B1 Hf2 N4 Zr3 [C2/m, No. 12] / r2SCAN meta-GGA / density of states within about 0.4 eV of the Fermi level: 0.253 states/eV per atom / energy of mixing from Hf5BN4 and Zr5BN4 in the I4/m structure: -0.191 meV/atom
BaZn2Bi2 [P-3m1] / PET-OMat-S (machine-learned potential) / formation energy: -0.32 eV per atom
Al3 Ni2 Y1 [P6/mmm, No. 191], Vac_Al⁰ center (site 1 of 2), 36-atom supercell, referenced to the pure elements / optB88-vdW (remark: doubtful: it includes the strain energy of another functional's geometry) / formation energy: 2.64 eV
Mg2 O4 Zr1 [Fd3̄m, No. 227], Mg_Zr⁰ center, cell size N_atoms = 28 / MS-PBEl / net spin moment of the cell: 2 μB / largest spin moment on one atom: 0.371 μB
Ba1 Pd1 Zn2(001) surface [Cmcm, No. 63], 11.3 Å thick / r2SCAN meta-GGA / work function: 3.46 eV
C2 Cu1 N3 [Cmcm, No. 63] / DFT (PBEsol) (remark: doubtful: it includes the strain energy of another functional's geometry) / formation energy: 0.41 eV per atom
P3 S1 Zr4 [R3̄m, No. 166], Vac_P⁰ center (site 2 of 2), 32-atom supercell, referenced to the pure elements / DFT (PBEsol) / formation energy: 2.95 eV
BaZn2AlSn [I4mm], In substituting for Al, 1 in 5 / DFT (PBEsol) / density of states within about 0.4 eV of the Fermi level: 0.336 states/eV per atom
Ag2 Br4 Hg1(101) surface [I4̄2m, No. 121], 5.4 Å thick / r2SCAN meta-GGA / electron affinity: 4.21 eV
Cu1 Ga1 Ge1(110) surface [F4̄3m, No. 216], 10.2 Å thick / HISS+SOC / calculated band gap: 0.00 eV
Cd4HgZnS6 [P3m1], neutral Cd vacancy (site 4 of 4), 36-atom cell, from the pure elements / r²SCAN+D3(BJ)-ATM / formation energy: 4.28 eV
Cs2 Ga1 Li3 O4 [Ibam, No. 72], Ga_Li⁰ center (site 1 of 2), 40-atom supercell, referenced to the pure elements / PBEsol+D3(BJ) (remark: doubtful: it includes the strain energy of another functional's geometry) / formation energy: 3.70 eV